a-In–Ga–Zn–O with cation ratio In:Ga:Zn = 3:1:1, Ga atom (bonded to 4 O; 2.47 Å from the defect) at interstitial H (charge -1; as a hydroxyl; nearest metals Zn at 2.3 Å, Zn at 2.4 Å, Ga at 2.5 Å, Ga at 2.6 Å and In at 2.6 Å) by HSE06 on r²SCAN geometries (remark: such values missed their lab check; a learned potential made the glass; it may ionize in a larger cell; metals trap two of the electrons, and in HSE06 such forms are almost never as stable as charge +1) => ⁷¹Ga QCC (C_Q) -19.6 MHz
a-InGaZnO$_4$ model prepared by cooling at 3 K/ps, Ga atom (bonded to 4 O; 3.17 Å from the defect) at an O vacancy holding two H (charge +2; as one H on metal and a hydroxyl; the missing O was bonded to 2 In and 1 Zn; nearest metals In at 2.1 Å, Zn at 2.1 Å, In at 2.2 Å, Ga at 2.9 Å and Zn at 3.4 Å) by LAK on r²SCAN geometries (remark: such values missed their lab check; a learned potential made the glass) => ⁷¹Ga QCC (C_Q) -18.9 MHz
amorphous Ga$_2$O$_3$, Ga atom (bonded to 5 O; 3.88 Å from the defect) at interstitial H (charge +1; as a hydroxyl; nearest metals Ga at 2.4 Å, Ga at 2.5 Å, Ga at 2.6 Å, Ga at 2.7 Å and Ga at 3.2 Å) by HSE06 on r²SCAN geometries (remark: such values missed their lab check; a learned potential made the glass) => ⁷¹Ga QCC (C_Q) -24.7 MHz
amorphous In-Ga mixed oxide with a molar In-to-Ga ratio of 1:1, Ga atom (with a share of the trapped electrons; neighbours O at 1.89, 1.90 and 1.92 Å; nearest metal Ga at 2.50 Å; 1.72 Å from the defect) at an O vacancy (charge 0; the missing O was bonded to 3 Ga; nearest metals Ga at 1.5 Å, Ga at 1.7 Å, Ga at 2.5 Å, In at 3.0 Å and Ga at 3.3 Å) by LAK on r²SCAN geometries (remark: such values missed their lab check; a learned potential made the glass) => ⁷¹Ga QCC (C_Q) 15.0 MHz, η$_Q$ 0.81
amorphous Ga-Zn oxide (Ga:Zn = 5:1), Ga atom (bonded to 5 O at 1.85 to 2.05 Å), defect-free, quenched sample 1 by r²SCAN with semicore states (remark: such values missed their lab check; a learned potential made the glass) => ⁷¹Ga QCC (C_Q) -10.5 MHz
amorphous In-Ga mixed oxide with a molar In-to-Ga ratio of 1:5, Ga atom (bonded to 4 O; 2.52 Å from the defect) at interstitial H (charge -1; as a hydroxyl; nearest metals Ga at 2.5 Å, In at 2.6 Å, Ga at 2.7 Å, Ga at 3.0 Å and Ga at 3.1 Å) by DFT (r2SCAN) (remark: such values missed their lab check; a learned potential made the glass; metals trap two of the electrons, and in HSE06 such forms are almost never as stable as charge +1) => ⁷¹Ga QCC (C_Q) -22.0 MHz, η$_Q$ 0.83
a-In–Ga–Zn–O with cation ratio In:Ga:Zn = 3:1:2, Ga atom (bonded to 4 O; 2.82 Å from the defect) at interstitial H (charge -1; as a hydroxyl; nearest metals Zn at 2.3 Å, Ga at 2.4 Å, Zn at 2.7 Å, In at 2.8 Å and Ga at 2.8 Å) by LAK on r²SCAN geometries (remark: such values missed their lab check; a learned potential made the glass; it may ionize in a larger cell; metals trap two of the electrons, and in HSE06 such forms are almost never as stable as charge +1; includes a lasting rearrangement of the glass; the sign means little, as η is near 1) => ⁷¹Ga QCC (C_Q) -10.8 MHz
amorphous In-Ga mixed oxide with a molar In-to-Ga ratio of 1:2, Ga atom (bonded to 6 O at 1.90 to 2.33 Å), undefected host, quenched structure no. 2 by r²SCAN with semicore states (remark: such values missed their lab check; a learned potential made the glass) => ⁷¹Ga QCC (C_Q) 32.7 MHz
amorphous In-Ga-Zn oxide (In:Ga:Zn = 2:1:2), Ga atom (bonded to 4 O; 3.68 Å from the defect) at an O vacancy (charge +2; the missing O was bonded to 3 In; nearest metals In at 2.5 Å, In at 2.5 Å, In at 2.5 Å, In at 3.3 Å and Zn at 3.4 Å) by HSE06 on r²SCAN geometries (remark: such values missed their lab check; a learned potential made the glass; includes a lasting rearrangement of the glass) => ⁷¹Ga QCC (C_Q) -18.3 MHz
amorphous Ga-Zn mixed oxide with a molar Ga-to-Zn ratio of 2:1, Ga atom (bonded to 4 O at 1.80 to 1.88 Å), undefected host, quenched structure no. 1 by r²SCAN with semicore states (remark: such values missed their lab check; a learned potential made the glass) => ⁷¹Ga QCC (C_Q) 16.7 MHz
a-In–Ga–Zn–O with cation ratio In:Ga:Zn = 1:3:2, Ga atom (bonded to 5 O; 3.39 Å from the defect) (the lower in coupling of 2 such) at interstitial H (charge +1; as a hydroxyl; nearest metals Ga at 2.5 Å, Zn at 2.7 Å, In at 2.8 Å, Ga at 3.4 Å and Ga at 3.4 Å) by DFT (r2SCAN) (remark: such values missed their lab check; a learned potential made the glass) => ⁷¹Ga QCC (C_Q) -18.6 MHz, η$_Q$ 0.50
amorphous Ga-Zn mixed oxide with a molar Ga-to-Zn ratio of 1:2, Ga atom (neighbours O at 1.79, 1.83, 1.92 and 1.93 Å; nearest metal Zn at 2.93 Å; 2.41 Å from the defect) at interstitial H (charge +1; as a hydroxyl; nearest metals Ga at 2.4 Å, Zn at 2.5 Å, Zn at 2.6 Å, Ga at 2.8 Å and Zn at 3.1 Å) by LAK on r²SCAN geometries (remark: such values missed their lab check; a learned potential made the glass) => ⁷¹Ga QCC (C_Q) 21.8 MHz, η$_Q$ 0.68
amorphous In-Ga-Zn oxide (In:Ga:Zn = 2:2:1), Ga atom (bonded to 4 O; 3.86 Å from the defect) at interstitial H (charge -1; as H on metal; nearest metals Ga at 1.8 Å, Zn at 1.9 Å, In at 2.0 Å, Ga at 3.3 Å and Zn at 3.7 Å) by LAK on r²SCAN geometries (remark: such values missed their lab check; a learned potential made the glass; usually not the lowest form at this charge) => ⁷¹Ga QCC (C_Q) 18.3 MHz
a-In–Ga–Zn–O with cation ratio In:Ga:Zn = 4:1:1, Ga atom (bonded to 5 O at 1.85 to 2.05 Å), undefected host, quenched structure no. 4 by r²SCAN with semicore states (remark: such values missed their lab check; a learned potential made the glass; the sign means little, as η is near 1) => ⁷¹Ga QCC (C_Q) 15.8 MHz
amorphous In-Ga-Zn oxide (In:Ga:Zn = 1:3:6), Ga atom (bonded to 5 O at 1.83 to 2.08 Å), defect-free, quenched sample 4 by r²SCAN with semicore states (remark: such values missed their lab check; a learned potential made the glass) => ⁷¹Ga QCC (C_Q) -9.6 MHz
a-In–Ga–Zn–O with cation ratio In:Ga:Zn = 1:2:1, Ga atom (bonded to 5 O at 1.86 to 2.07 Å), undefected host, quenched structure no. 4 by HSE06 on r²SCAN geometries (remark: such values missed their lab check; a learned potential made the glass) => ⁷¹Ga QCC (C_Q) 9.6 MHz